cristobalite-like GeSe2 in I-42d, No. 122, Fe at the Ge position by r2SCAN+rVV10 -> shortest Fe–Se bond length, q = -2 2.37 Å, off-center distance of the Fe dopant, charge state -2 0.02 Å
alpha-GeSe in Pnma, interstitial Fe by r2SCAN+rVV10 (remark: this charge state isn't settled) -> shortest Fe–Se bond length, q = +2 2.37 Å, shortest Fe–Ge bond length, q = +1 2.35 Å, shortest Fe–Ge bond length, q = 0 2.39 Å, shortest Fe–Ge bond length, q = -1 2.30 Å
zincblende ZnSe in F-43m, No. 216, Fe at the Zn position by r²SCAN -> shortest Fe–Se bond length, q = +1 2.42 Å, off-center distance of the Fe dopant, charge state +1 0.02 Å, shortest Fe–Se bond length, q = 0 2.46 Å, off-center distance of the Fe dopant, charge state 0 0.03 Å, shortest Fe–Se bond length, q = -1 2.43 Å, off-center distance of the Fe dopant, charge state -1 0.02 Å
wurtzite CdSe in P63mc, No. 186, Fe at the Cd position by r2SCAN+rVV10 -> shortest Fe–Se bond length, q = 0 2.47 Å, off-center distance of the Fe dopant, charge state 0 0.02 Å